Simulation summary

## ScPtP (space group P-6m2, no. 187)
DFT (r2SCAN) results
formation energy per atom: -1.34 eV/atom

## Lu7YO12 (space group I212121, no. 24)
DFT (r2SCAN) results
density-of-states mass of conduction electrons: 0.45 m₀
N_C (300 K): 7.7e+18 per cm³
energy difference between the first and second conduction bands: 0.87 eV
m_h: 4.1 m₀
m_dh*: 5.9 m₀
valence-band effective DOS at 300 K: 3.6e+20 per cm³